Calculated properties

We ran DFT (r2SCAN) on Sc2MnRh5B2 (P4/mbm) and found that its formation enthalpy is -0.86 eV per atom.